low-density amorphous InGaZnO₄ (5.24 g/cm³), O atom (bonded to 2 In and 1 Zn; 1.60 Å from the defect) at interstitial H (charge +1; as a hydroxyl; nearest metals Zn at 2.4 Å, In at 2.5 Å, In at 2.7 Å, In at 2.7 Å and Zn at 3.6 Å)
functional: r2SCAN
remark: not checked against measurements; a learned potential made the glass; without the cell's charged background, about 0.2 eV higher per unit of positive charge; with the core hole its sign may differ
initial-state O 1s binding-energy shift (relative to its element's mean in the defect-free film): -0.17 eV
initial-state O 1s binding-energy shift (relative to the same atom without the defect): 0.33 eV